Simulation summary

Calculations on La2AgCu (Amm2) with AM05 (remark: doubtful: it includes the strain energy of another functional's geometry) yield a formation energy of -0.1 eV/atom.

With LDA, we obtain for MgCd2ZnTe4 (R3m) a hole mass (harmonic mean over directions) of 0.190 m_e.